First-principles data

α-Al2O3 (R-3c), interstitial Al, net spin 1 μB at charge 0 and 0 μB at charge -1, in a metastable form at charge 0
functional: HISS
remark: this method missed its lab check
transition level ε(-1/0) measured from the VBM: 7.82 eV
transition level ε(-1/0) measured down from the CBM: 1.62 eV

cyclo[CH(CH3)CH2CH2CH2CH2]* → cyclo[C(CH3)CH2CH2CH2CH2]* + H* on Hf/N-terminated HfN(100)
functional: r2SCAN+rVV10//rev-vdW-DF2
remark: the same calculation in rev-vdW-DF2 missed its lab check
activation barrier relative to the adsorbed reactant: 1.44 eV
ETS relative to the gas-phase reactant: 0.74 eV

pristine (111) facet of Ir, ordered monolayer of the phosphonic acid C6H2F5O3P (R-PO(OH)2 → RPO3H* + ½ H2, R = pentafluorophenyl), molecular coverage 3.93 nm⁻², 2 per periodic cell
functional: rev-vdW-DF2
remark: not checked against measurements
Φ_bare: 5.79 eV

hydroxylated wurtzite ZnO(0001), OH_br density = 5.6 nm⁻² (br = bridging), reaction O-SnI3* + H2O → O-SnI2(OH)* + HI (co-reactant's ligand exchange; following O-H* + SnI4 → O-SnI3* + HI; the grafted Sn is bonded to two O of the surface; one surface proton has also moved), periodic surface cell, 1.08 nm²
functional: HSE06-D3(BJ)//r2SCAN+rVV10
remark: not checked against measurements; other bonds change too; the polar slab has an unscreened field
reaction energy ΔE, separated reactants → separated products: 1.49 eV
pre-desorption reaction energy, from separated reactants to adsorbed products: 0.92 eV
desorption energy of the gas-phase product: 0.57 eV